According to HSE06 hybrid DFT, a Na atom occupying a Ga lattice site (NaGa) in gallium nitride (GaN) (in its lowest form at each charge) (remark: not checked against measurements) has an ε(-1/-2) − E_VBM at ΔV/V = -1.5% (hydrostatic) of 1.302 eV, an ε(-1/-2) − E_VBM at ΔV/V = +1.5% (hydrostatic) of 1.297 eV, a CTL (-1/-2) referenced to the valence band edge, -2% in-plane biaxial strain on (001) of 1.284 eV, a CTL (-1/-2) referenced to the valence band edge, +2% in-plane biaxial strain on (001) of 1.182 eV, a (-1/-2) charge transition level above the VBM at -1% strain under uniaxial stress along [100], most favorable defect orientation of 1.268 eV and a (-1/-2) charge transition level above the VBM at +1% strain under uniaxial stress along [100], most favorable defect orientation of 1.281 eV.
According to PBEsol on r2SCAN+rVV10 geometries, Yb replacing Al at the 180° (10-10) DW in wurtzite-phase AlN (the zigzag inversion boundary IDB*, charge 0, one defect per 93 Å² of wall, wall moving held flat) (remark: not checked against measurements) has an easier-direction activation barrier for a domain-wall step across the defect of 2.954 eV, a domain-wall step barrier through the defect, harder direction of 3.068 eV, an overall barrier to wall passage through the defect, lower-barrier direction of 3.018 eV, a largest overall uphill energy for the domain wall to get past the defect, harder of the two directions of 3.068 eV and an energy barrier for moving the defect-free domain wall over the same wall area of 2.868 eV.
At the ωB97M-V//r2SCAN+rVV10 level, the etch step HBr(g) → Br (on 2 Zn) + H (on 1 O) (HBr splitting its H-Br bond, starting over Ga and O) on bare a-InGaZnO4 slab (1.16 nm² cell) (remark: not checked against measurements; one patch of a glass that a learned potential made) shows a reaction energy relative to the separated reactants of -2.86 eV.
At the r2SCAN on r2SCAN+rVV10 geometries level, one triplet O2 molecule in non-crystalline SiO2 (at one cell's lowest site, centred 3.11 Å from the nearest atom of the undisturbed glass, closest contact O to O 3.08 Å) (remark: not checked against measurements; a learned potential made the glass; the search can miss sites where the gas takes an electron or reacts) shows a dissolution energy (referenced to the free gas, negative if favorable) of -0.10 eV.
According to rev-vdW-DF2, solid W(C4H6F3O)4O (C4H6F3O has SMILES CC(C)([O-])C(F)(F)F) (molecular crystal, space group C2/c, 2 formula units per primitive cell) (remark: this method missed its lab check on differences between like compounds) has a vibrational zero-point energy of the vapour relative to the solid of -2.4 kJ/mol.
At the PBEsol on r2SCAN geometries level, Cu diffusion via vacancies in titanium diboride (TiB2) (#191) (on Ti's site, paired with a vacancy of Ti) (remark: not checked against measurements; may not be converged with the cell's size) shows a solute–vacancy binding enthalpy at 0 K (positive when the pair is bound) of -0.12 eV.
According to transition-state theory on optB88-vdW//r2SCAN+rVV10 (no better than guessing on published processes), the initial uptake of tricarbonyl(trimethylenemethane)ruthenium after the inhibitor butylphosphonic acid (100 Pa; a layer with a one-molecule gap in each cell wherever it stays) on native copper oxide, modeled as Cu2O(100) with 5.6 bridging OH groups per nm², versus amorphous SiO2 with 4.1 OH groups per nm² (precursor at 10 Pa) (remark: r2SCAN+rVV10 missed its lab check on sticking probabilities; first steps on ideal surfaces, not a film's selectivity; one patch of a glass that a learned potential made; the reference surface relaxed to a lower form; the slab has a lower form; this approach missed its lab check on selectivity; uptake on SiO2 may be too high; uptake on oxidised Cu is rough) has a log10(rate on oxidised Cu / rate on SiO2) at 150 °C of -30.0, a log10(rate on oxidised Cu / rate on SiO2) at 250 °C of -24.2 and a log10(rate on oxidised Cu / rate on SiO2) at 350 °C of -20.2.
According to ωB97M-V//ωB97X-D3(BJ), the electron-attachment-induced fragmentation of vapor-phase TiI4 into TiI3⁻ and neutral I (remark: not checked against measurements; unsure, as CCSD(T) disagrees) has a reaction threshold energy from thermochemistry at 0 K of -0.80 eV.
At the harmonic transition-state theory on rev-vdW-DF2 level, the reaction Ru(cod)(CO)3* + O* → Ru(CO)3* + cyclo[CH(O)CH2CH2CHCHCH2CH2CH]* on Ru(0001) (cod: 1,5-cyclooctadiene) (remark: this method missed its lab check on barriers; a ligand is bound by another atom than usual; the barrier may be too low, as DFT didn't follow the whole path; a much lower path may exist; only an estimate, as no saddle converged) shows a base-10 logarithm of the per-site forward rate constant in s⁻¹ at 200 °C and unit coverages of -26.3, a base-10 logarithm of the per-site forward rate constant in s⁻¹ at 300 °C and unit coverages of -19.3 and a base-10 logarithm of the per-site forward rate constant in s⁻¹ at 400 °C and unit coverages of -14.3.
According to PBEsol on HSE06 geometries, the Ga-Sn pair (GaSi–SnSi) in silicon (Si) (charge 0, spin 1/2, about C3v symmetry, nucleus: Si with 4 Si at 2.35 to 2.36 Å, 5.97 Å from the atom with the most spin, mean of 3 alike) (remark: probably depends on the cell's size; the isotropic part lacks core polarization) has a ²⁹Si isotropic hf coupling (Axx + Ayy + Azz)/3 of -6.05 MHz and a ²⁹Si anisotropic hyperfine parameter b (with A∥ = a + 2b) of -3.48 MHz.
According to rev-vdW-DF2//r2SCAN+rVV10, the reaction Ru(PhEt)(Et-chd) → Ru(PhEt)* + Et-chd (Ru(PhEt)(Et-chd) = (1-ethyl-1,4-cyclohexadiene)(ethylbenzene)ruthenium) on amorphous HfO2 with 6.7 OH per nm² (1.19 nm² cell) (remark: r2SCAN+rVV10 missed its lab check on barriers; a higher saddle may lie on the way; a lower path may exist; a structure isn't fully relaxed; crowded by its periodic images; one patch of a glass that a learned potential made; the saddle may be that of another motion) has a transition-state energy relative to the adsorbed state of 2.68 eV.
At the HSE06 on r2SCAN geometries level, 4H-SiC (space group P6₃mc) in which Sn replaces 2.08% of the C atoms (1.0×10²¹ cm⁻³) (periodic array of neutral dopants, site beside 4 Si (hexagonal), at the undoped r2SCAN lattice, site symmetry 3m, no spin-orbit coupling) (remark: not checked against measurements; another form is close in energy, and other methods may prefer it) shows a free carriers per dopant in the host bands of 0.00 and an energy separation of filled and empty bands in the doped crystal at the calculated k-points of 2.080 eV.
At the RPBE-D3//r2SCAN+rVV10 level, 3-hexyne adsorbed on amorphous Si2N2O with 1.7 NH2, 3.4 OH and 3.4 NH per nm² (coverage 0.85 per nm², intact) (remark: not checked against measurements; one small patch, and a learned potential made the glass; the surface is metastable, as it has a lower form) shows an E_ads (negative for stable adsorption) of -0.74 eV.
At the HSE06+D3(BJ) level, Cl on S's site with added H near the interface of amorphous HfO2 on monolayer MoS2 (1.3 Å into the monolayer MoS2 from interface 1) (remark: one site in one model) shows a net spin magnetic moment in charge state -1 of 1 μB and a Hirshfeld spin population of the most spin-polarized atom, Mo, charge state -1 of 0.62 μB.
According to scalar-relativistic r2SCAN, a neutral He atom interacting with a neutral Bi atom in vacuum (lowest electronic state found, the interaction energy over the bare nuclei's repulsion) (remark: not checked against measurements; lacks spin-orbit coupling, which matters here) has a Coulomb screening function at an internuclear distance of 0.6 Å of 0.0443, a Coulomb screening function at an internuclear distance of 0.7 Å of 0.0322, a Coulomb screening function at an internuclear distance of 0.8 Å of 0.0235, a Coulomb screening function at an internuclear distance of 0.9 Å of 0.0171, a Coulomb screening function at an internuclear distance of 1 Å of 0.0124 and a Coulomb screening function at an internuclear distance of 1.1 Å of 0.00904.
According to r2SCAN+rVV10, the ligand transfer F* + AlCl3 → Cl* + AlFCl2, which hands Cl to a top Ga atom (originally bonded to 3 F and 2 O) on F-terminated β-Ga2O3(010) (11.6 F/nm²) (1.37 nm² cell) (remark: the surface is metastable, as it has a lower form) has a r(Cl-Ga) at the TS, bond formed of 2.23 Å, a r(Al-F) at the TS, bond formed of 2.29 Å, an interatomic Al-Cl distance in the activated complex (bond cleaved by the reaction) of 2.39 Å, a r‡(F-Ga), shorter of two cleaved bonds of 2.02 Å, a F-Ga distance at the transition state, a bond that the reaction breaks, longer of two of 2.15 Å and a lower bound on the magnitude of the transition-state imaginary frequency of 88 1/cm.
At the r2SCAN (VASP) level, Ca on Ga's site at the coherent twin boundary on (111) in GaP (F-43m) (a rotation twin, charge -1, relative to its site in the bulk on the polar fault's lower-energy side) (remark: not checked against measurements; uncertain by about 0.005 eV from the potential step across the fault) shows a segregation energy E_seg (negative if favourable) in locally hexagonal stacking, 1.2 Å from the fault centre on the anion-face side of -0.058 eV, a site energy ΔE in a cubic stacking environment, 2.0 Å from the centre of the planar defect towards the cation-terminated face of -0.126 eV, an E_site (cubic stacking, 4.3 Å from the fault midplane toward the anion face) of 0.016 eV, a site energy ΔE in a cubic stacking environment, 5.1 Å from the centre of the planar defect towards the cation-terminated face of 0.005 eV and an E_site (cubic stacking, 7.5 Å from the fault midplane toward the anion face) of 0.004 eV.
According to r2SCAN+rVV10//rev-vdW-DF2, the reaction Rh(EtCp)(cod)* → Rh(cyclo[C(CHCH3)CHCHCHCH])(cod)* + H* on Rh(111) (cod: 1,5-cyclooctadiene) (remark: this method puts whole depositions too far uphill; the slab's lower magnetic state isn't used) has a ΔE of reaction with adsorbates at infinite separation of -2.10 eV.
According to ωB97X-D3(BJ), gaseous IrCl⁺ (quartet, cation of: iridium monochloride) has a zero point energy (ZPE) of 0.028 eV and an ωe of 451 1/cm.
According to r2SCAN meta-GGA, an O atom (bonded to 1 Ga and 2 Zn; 3.25 Å from the defect) at an O vacancy (charge +2; the missing O was bonded to 1 Ga and 2 Zn; nearest metals Ga at 1.9 Å, Zn at 2.9 Å, Ga at 2.9 Å, Zn at 3.0 Å and Zn at 3.1 Å) in amorphous gallium zinc oxide with an atomic Ga:Zn ratio of 2:1 (remark: not checked against measurements; a learned potential made the glass; without the cell's charged background, about 0.2 eV higher per unit of positive charge; with the core hole its sign may differ) has an O 1s BE shift (initial state only) vs. mean O BE of the defect-free film of 0.02 eV and an initial-state contribution to the O 1s binding energy shift, referenced to the same atom with no defect present of 0.45 eV.
According to optB88-vdW//rev-vdW-DF2, splitting of chemisorbed HCHO into adsorbed CH2 and an oxygen adatom on Si-terminated NbSi2(10-12) (remark: not checked against measurements; the surface itself rearranges) has a ΔE of reaction with adsorbates at infinite separation of -1.44 eV.
According to r2SCAN meta-GGA, grain-boundary S in fcc Cu, S11 (113)[1-10] symmetric tilt boundary (substituting on the most compressed Cu site, one solute atom per 0.85 nm²) (remark: this method missed its lab check) has a segregation energy from substitutional solution in bulk copper (negative when the solute is bound) of 0.00 eV.
At the PBE0-D3(BJ)/SMD//B3LYP-D4 level, the aqueous cleavage of the Si-Si bond of Si(OH)3-SiH3 (a cluster model of silicon) by water (helped by ethylenediamine) (3 further explicit waters, etchant at 1 mol/L, associative path) (remark: this method missed its lab check) shows a ΔG_TS4 relative to the sum of the isolated reactants (H transfer, T = 25 °C) of 3.6 kJ/mol and a ΔGPC relative to isolated reactants (T = 25 °C) of -97.3 kJ/mol.
At the HSE06 on r2SCAN+rVV10 geometries level, zinc blende Al0.67Sc0.33N with Hf on 18.8% of the cation sites and compensating vacancies on 6.25% of the cation sites (stress-free, one quasi-random Al20Sc16Hf9N48 cell) (remark: not checked against measurements) shows a relative energy with respect to the wurtzite phase of 207.4 meV per formula unit.
According to a collision-limit estimate on r2SCAN-D4//PBE0-D3(BJ) with Lindemann falloff, the gas-phase reaction AlCpI2 → AlI2 + Cp (remark: not checked against measurements) has a log10 of the upper limit to the rate constant in s⁻¹ at 300 °C in 100 Pa of N2 of -7.7.
At the PBE0-D3(BJ) on r2SCAN+rVV10 geometries level, the reaction Si-H + H2 → Si-H + H2 of one molecule with one Si-H bond in amorphous Si44N62H26 (a model of SiN:H at 20 at.% H concentration) (at one 1.48 Å bond picked for a low transition state, with the attacked Si bonded to 1 H and 3 N, and the leaving H to 1 Si) (remark: barely checked against measurements; the glass is a bond-switching model; other bonds change too; probably about 0.2 eV too low, to judge by coupled cluster on molecules) shows an ETS (vs. free gas + empty glass) of 1.60 eV and a barrier height from the molecule's lowest-energy configuration adjacent to the bond of 1.80 eV.
At the r2SCAN+rVV10 level, a freestanding ZrO2 membrane with (001) faces and 6 cation layers, derived from the monoclinic P21/c polymorph (with 1 H2O taken up on each face per 27 Å² cell) (remark: not checked against measurements) shows a mean Bader charge of the cations in cation layer 1, counted inward from the surface and averaged over the two faces of 2.65 e, a mean Bader charge of the cations in cation layer 2, counted inward from the surface and averaged over the two faces of 2.67 e and a mean Bader charge of the cations in cation layer 3, counted inward from the surface and averaged over the two faces of 2.67 e.
According to r2SCAN+rVV10//rev-vdW-DF2, H elimination from adsorbed cyclo[CH(SiH)CHCHCHCH] to adsorbed cyclo[CH(Si)CHCHCHCH] plus adsorbed H on the Si-terminated TaSi2(10-12) surface (remark: the same calculation in rev-vdW-DF2 missed its lab check) has an activation barrier relative to the adsorbed reactant of 0.03 eV.
According to r2SCAN meta-GGA, a N interstitial (N_i) in c-indium(III) oxide (in its lowest form at each charge) (remark: not checked against measurements) has a lowest principal elastic dipole moment at charge +3 and EF = Ev (positive sign: defect expands the lattice) of 16.2 eV, an elastic dipole P_mid (intermediate eigenvalue, positive for outward expansion of the crystal), charge +3, EF = VBM of 18.5 eV and a maximum eigenvalue of the elastic dipole tensor Pij for q = +3 and EF = E_VBM (positive = expansive) of 20.7 eV.
At the r2SCAN meta-GGA level, a Zn atom (with a share of the trapped electrons; neighbours O at 1.92 and 2.03 Å; H at 2.01 Å; nearest metal Zn at 2.44 Å; 2.01 Å from the defect) at an O vacancy holding one H (charge -1; as H on metal; the missing O was bonded to 4 Zn; nearest metals Zn at 1.8 Å, Zn at 1.9 Å, Zn at 2.1 Å, Zn at 2.7 Å and Zn at 3.1 Å) in amorphous indium zinc oxide with an atomic In:Zn ratio of 1:5 (remark: not checked against measurements; a learned potential made the glass; it may ionize in a larger cell; metals trap two of the electrons, and in HSE06 such forms are almost never as stable as charge +1; without the cell's charged background, about 0.2 eV higher per unit of positive charge; with the core hole its sign may differ) shows a Zn 1s BE shift (initial state only) vs. mean Zn BE of the defect-free film of 1.29 eV and an initial-state contribution to the Zn 1s binding energy shift, referenced to the same atom with no defect present of 1.17 eV.
At the r2SCAN+rVV10 level, HfF4 adsorption on diamond(100)-(2 × 1) with both dimer atoms each bearing one H (coverage 0.99 per nm², intact) shows a deformation energy of the substrate of 0.01 eV, an E_def(adsorbate) of 0.04 eV, a ΔE_int of the deformed adsorbate and slab of -0.41 eV, a non-local dispersion part of the adsorption energy of -0.24 eV, a ΔZPE of adsorption of 0.01 eV and a highest normal-mode wavenumber of the adsorbate in the harmonic approximation of 678 1/cm.
At the r2SCAN meta-GGA level, Li-Hf co-doped wurtzite AlN with 12.5% Li and 25% Hf on the cation sites (stress-free, one quasi-random Al30Hf12Li6N48 cell) shows a static dielectric constant in the c-plane, strain-clamped of 9.30 and a static relative permittivity εr along c at constant strain of 17.03.